Simulation summary

DFT (r2SCAN) predicts that Ga₂CS (space group I4̄2d) has a magnetic moment of 0.00 μB per atom.
DFT (r2SCAN) predicts that ordered Hf₀.₂₅Ti₀.₇₅C (space group Pm3̄m) has a magnetic moment of 0.00 μB per atom.